DFT results

- 4H-SiC, Ga_Si-Mg_Si complex, 4H polytype, charge 0, spin 3/2, on the hexagonal site of Si and the quasi-cubic site of Si, about Cs symmetry, nucleus: Si with 4 C at 1.86 to 1.88 Å, 3.89 Å from the atom with the most spin, mean of 2 alike: r²SCAN on HSE06 geometries net unpaired spin inside the atomic Voronoi polyhedron 0.005 electrons
- monoclinic HfO₂ [P2₁/c, No. 14], Al_Hf-S_O complex, charge 0, spin 1/2, on the O site with 3 Hf at a mean 2.08 Å, about C1 symmetry, nucleus: Hf with 7 O at 2.04 to 2.27 Å, 3.53 Å from the atom with the most spin: DFT-HSE06 (remark: this charge is never the stable one) net unpaired spin inside the atomic Voronoi polyhedron -0.003 electrons, d-orbital spin population in the atom's PAW sphere -0.003 electrons